DFT results

compound & functional & remark & ΔH‡ (298 K, singlet path, vs. separated reactants) [kJ/mol] \\
\hline
the gas-phase silylation AlH(CH3)2 + SiH4 → Al(SiH3)(CH3)2 + H2 & PBE0-D3(BJ)//ωB97X-D3(BJ) & not checked against measurements & 76.7 \\